How well do first-principles methods describe ZrO2 (Pbca)?

Bulk modulus. Measurements give 290 GPa (OI) and 220 GPa (high-pressure orthorhombic-I, powder, isothermal, zero-pressure value from 10-25 GPa data, derivative assumed 5, static compression). Calculations give 161 GPa with MACE-MPA-0 (machine-learned potential), 181 GPa with DFT (r2SCAN) and 177.9 GPa with DFT (PBEsol).